[DFT-r2SCAN] Li4Zn(PO4)2 in P21/c: field gradient Vzz (Zn) = -1.17 ×10²¹ V/m², field gradient's asymmetry (Zn) = 0.58, quadrupole coupling size (Zn) = 3.45 MHz, highest NQR line (Zn) = 0.977 MHz
[r2SCAN+rVV10] Sb2XeF14 in P-1: mean Bader basin volume (Sb) = 8.3 Å³, mean Bader basin volume (Xe) = 19.2 Å³, mean Bader basin volume (F) = 14.8 Å³